[HSE06] Ba3SrNb2O9 (barium strontium niobium oxide) (P-3m1, no. 164), Y_Ba (12-fold site), site fraction 1/9 (remark: doubtful: it includes the strain energy of another functional's geometry): substitution energy = 1.51 eV
[WC] MgO2 (magnesium oxide) (Pa-3, no. 205), Na_Mg, site fraction 1/16 (remark: doubtful: it includes the strain energy of another functional's geometry): substitution energy = 3.99 eV
[HSE06] IrPt4Pd3 (C2/m), Au substituting for Pd (next to 4 Pd and 8 Pt), 1 in 12 (remark: doubtful: it includes the strain energy of another functional's geometry): substitution energy = 0.16 eV
[SCAN+rVV10] Hf2Sn2S7Se (P3m1), Pb substituting for Sn (next to 6 S), 1 in 6: substitution energy = 1.43 eV
[PBEsol] PdAu3Ag5Sn3 intermetallic (P3m1, no. 156), Cu_Pd, site fraction 1/4: substitution energy = 0.78 eV
[LDA] TaP (tantalum phosphide) (I4_1md, no. 109), As_P, site fraction 1/18 (remark: doubtful: it includes the strain energy of another functional's geometry): substitution energy = 0.96 eV
[PBEsol] stannite Cu2ZnGeSe4 (I-42m), Ta substituting for Cu, 1 in 8: substitution energy = 1.69 eV
[AM05] Co2AlSi2 (cobalt aluminum silicide) (P-3m1, no. 164), Ga_Co, site fraction 1/12 (remark: doubtful: it includes the strain energy of another functional's geometry): substitution energy = 2.51 eV
[HSE06] ScTiCu4GaAl (P4/mmm, no. 123), Pb_Al, site fraction 1/4: substitution energy = 1.53 eV
[LDA] ZrPtSi (zirconium platinum silicide) (Pnma, no. 62), In_Si, site fraction 1/8 (remark: doubtful: it includes the strain energy of another functional's geometry): substitution energy = 2.31 eV
[HSE06] B11 TiAu, Mo_Ti, site fraction 1/16: substitution energy = 1.33 eV
[r2SCAN+rVV10] Ag2Al2S3Te (C2), As substituting for S (site 1 of 2), 1 in 12 (remark: doubtful: it includes the strain energy of another functional's geometry): substitution energy = 2.30 eV
[MACE-MPA-0 (machine-learned potential)] Rb2Zn3S4 (rubidium zinc sulfide) (Ibam, no. 72), Te_S, site fraction 1/16: substitution energy = 0.84 eV
[r²SCAN] Bi2MnNiO6 (P21/c), Sn substituting for Bi, 1 in 8: substitution energy = 0.00 eV
[r²SCAN] SrMgGe (Pnma), Bi substituting for Ge, 1 in 8: substitution energy = 0.01 eV
[PBEsol] MgAu3Cu intermetallic (C2/c, no. 15), Li_Mg, site fraction 1/6: substitution energy = 0.21 eV
[HSE06] SrIrZn2 intermetallic (R3m, no. 160), Ba_Sr, site fraction 1/8: substitution energy = 0.03 eV
[HSE06] CrPd6Zn intermetallic (Pmmm, no. 47), Pt_Pd (next to 2 Cr, 8 Pd and 2 Zn), site fraction 1/24 (remark: doubtful): substitution energy = -0.11 eV
[r2SCAN+rVV10] CdI2-type ZrTe2, Sn_Zr, site fraction 1/9: substitution energy = 3.19 eV
[r2SCAN+SOC] ZrSi2 (zirconium silicide) (C2/c, no. 15), In_Zr, site fraction 1/10 (remark: doubtful: it includes the strain energy of another functional's geometry): substitution energy = 5.11 eV
[r²SCAN] infinite-layer SrCuO2 (P4/mmm, no. 123), Er_Sr, site fraction 1/8 (remark: doubtful: it includes the strain energy of another functional's geometry): substitution energy = -2.80 eV
[r2SCAN+rVV10+SOC] rock-salt SnSe (Fm-3m, no. 225), Pb_Sn, site fraction 1/16: substitution energy = -0.25 eV
[PET-OMat-S (machine-learned potential)] Ti2STe3 (Pm, no. 6), Sb_Te (site 2 of 3), site fraction 1/12 (remark: doubtful: it includes the strain energy of another functional's geometry): substitution energy = 1.14 eV
[MS1] atokite (Pd3Sn), Ru_Sn, site fraction 1/8 (remark: doubtful: it includes the strain energy of another functional's geometry): substitution energy = 3.41 eV